DFT results

| crystal | symmetry | case | theory | remark | result |
|---|---|---|---|---|---|
| monoclinic arsenic triselenide | P2_1/c | oxygen interstitial | r2SCAN+rVV10 with HSE06 band edges | a lower state may be missing; the guest may have taken a host atom's site; a further charge may be stable | upper limit of the stable charge-state range 2 e |
| unmodified iridium (111) | - | ordered monolayer of the carboxylic acid C3H6O2 (R-COOH → RCOO* + ½ H2, R = ethyl) | optB88-vdW on rev-vdW-DF2 geometries | not checked against measurements; a thicker slab probably binds a little more strongly; a small difference, which magnifies errors | reaction energy per additional molecule as coverage goes from 3.93 to 4.49 nm⁻² (negative if favourable) -1.7 eV; reaction energy per additional molecule as coverage goes from 4.49 to 5.24 nm⁻² (negative if favourable) -0.9 eV |